Calculated properties

Formula	System	Functional	Remark	Quadrupole coupling C_Q of ¹¹⁵In [MHz]
reduced-density amorphous InGaZnO4 (ρ = 4.75 g cm⁻³)	In atom (bonded to 6 O at 2.15 to 2.27 Å), defect-free, quenched sample 1	r²SCAN with semicore states	such values missed their lab check, which had only other elements; a learned potential made the glass	179